DFT results

* amorphous SiO2 with 4.1 OH per nm², reaction O-[C3H9Si]* + Ru(EtCp)(NC4H4) → O-Ru(NC4H4)* + [C3H9Si]EtCp (Ru(EtCp)(NC4H4) = (ethylcyclopentadienyl)(pyrrolyl)ruthenium) at a full inhibitor layer of (dimethylamino)trimethylsilane (bound by SiMe3(NMe2) + H* → SiC3H9* + C2H7N; 2.8 per nm²), 1.45 nm² cell: r²SCAN+rVV10 (remark: not checked against measurements; from a constrained structure, not a true saddle; one patch of a glass that a learned potential made; the slab has a lower form) transition-state energy (relative to the separated reactants) 3.90 eV, activation barrier (from the adsorbed state) 4.52 eV
* bare Cu(110), reaction Ru(tmm)(CO)3 → Ru(CO)3* + tmm* (Ru(tmm)(CO)3 = tricarbonyl(trimethylenemethane)ruthenium) at a full inhibitor layer of aniline (bound by aniline → C6H6N* + ½ H2; 3.7 per nm²), 1.08 nm² cell: optB88-vdW//r²SCAN+rVV10 (remark: not checked against measurements; a surface atom is drawn up, over an unknown barrier; from a constrained structure, not a true saddle) transition-state energy (relative to the separated reactants) 3.41 eV, activation barrier (from the adsorbed state) 4.17 eV, shift of the transition-state energy by the inhibitor (inhibited less uninhibited surface, each at its best site) 5.17 eV